## gas-phase ligand exchange NbH3Cp2 + SiH3N(CH3)2 → NbH2(N(CH3)2)Cp2 + SiH4
ωB97M-V//ωB97X-D3(BJ) results
remark: not checked against measurements
ΔH‡(298 K) relative to separated reactants on the singlet surface: 150.6 kJ/mol

## gas-phase reaction Al(MeCp)(CH3)2 → AlH(CH3)2 + cyclo[C(CH2)CHCHCHCH]
ωB97M-V//PBE0-D3(BJ) in PySCF results
remark: this method missed its lab check on main-group barriers; the saddle lies below the separated products; a bond opens before this saddle, over an unknown barrier
activation enthalpy of an individual reaction step at 298 K: 191.2 kJ/mol